Simulation summary

| formula | symmetry | case | experiment | functional | result |
|---|---|---|---|---|---|
| rhombohedral antimony sulfide | R-3m | S-site I (3-fold site), 1 in every 21 substituted | - | rev-vdW-DF2 | a-axis length 3.985 Å |
| CoFe | - | (001)-oriented slab, thickness ≈ 8 Å, indexed as {110} in the underlying cubic cell, Ru substituted for the outermost Fe | - | PBEsol | net magnetic moment μ 0.9 μB/atom |
| Ruddlesden-Popper Sr2MnO4 | - | - | ordered moment 2.42 μB (K2NiF4 type, for Mn, along c, neutron diffraction) | PBEsol | maximum local spin moment 2.529 μ_B |
| trigonal GeSi2C2Sn | P3m1 | - | - | PET-OMAD-S (machine-learned potential) | bulk elastic modulus 121 GPa |